- Ge(SiH3)(OH)2-SiH3 + NH4⁺/F⁻ (aqueous Ge–Si cleavage, SiGe cluster model), 3 further explicit waters, etchant at 1 mol/L, its parts already together, associative path: PBE0-D3(BJ)/SMD//B3LYP-D4 (remark: this method missed its lab check; ωB97M-V's barriers for Ge and SiGe are far above those from measured etch rates) Gibbs energy barrier at 25 °C (largest rise from the reactants or any minimum reached first) 130.4 kJ/mol, log10 of the Eyring rate per bond in s⁻¹ (25 °C, 1 mol/L of preassociated etchant) -10.1
- adsorbed NH2NH on Mo(110) with preadsorbed (CH3)3CN at 2.9 per nm², 1.75 nm² cell: rev-vdW-DF2 shortest bond from adsorbate N to surface Mo 2.15 Å, N-H bond length within the adsorbate 1.03 Å, N-N bond length within the adsorbate 1.45 Å
- monoclinic HfO2, tantalum-hydrogen pair (Ta_Hf–H_i), charge 0, C1 symmetry, local vibrational mode: the highest of 3, mainly a stretch of Ta-H: HSE06 at r2SCAN's lattice harmonic wavenumber 1953 cm-1
- reaction Ru(dmbd)(CO)2* → Ru(CO)2* + dmbd* on Al-terminated RuAl(100), dmbd: 2,3-dimethylbutadiene: harmonic transition-state theory on r2SCAN+rVV10//rev-vdW-DF2 (remark: the same calculation in rev-vdW-DF2 missed its lab check on barriers; the saddle is mainly another motion than the bond's breaking) log10 of the forward rate constant in s⁻¹ (200 °C) 2.9, log10 of the forward rate constant in s⁻¹ (300 °C) 4.5, log10 of the forward rate constant in s⁻¹ (400 °C) 5.7, log10 of the backward rate constant in s⁻¹ (300 °C, per site at unit coverages) 0.1